compound; symmetry; case; functional; result
WNi2; Immm, no. 71; -; HISS; "DOS within ~0.2 eV of EF 0.364 states/eV per atom; average electron speed at the Fermi level 6.735 10⁵ m/s; polycrystalline shear modulus in the Voigt-Reuss-Hill approximation 123.5 GPa; VRH-averaged elastic modulus E 325.4 GPa; Hill-averaged Poisson ratio 0.317; longitudinal wave speed cL in a polycrystal 5.729 km/s"
Ca3Mg; Pm-3m, no. 221; -; WC; "DOS within ~0.2 eV of EF 1.224 states/eV per atom; average electron speed at the Fermi level 3.144 10⁵ m/s"
Li3In; Fm-3m, no. 225; under an applied pressure of 3 GPa; LDA; "DOS within ~0.2 eV of EF 0.361 states/eV per atom; average electron speed at the Fermi level 8.911 10⁵ m/s"
Ti4RuCu; P4/mmm, no. 123; -; r2SCAN+SOC; DOS within ~0.2 eV of EF 0.726 states/eV per atom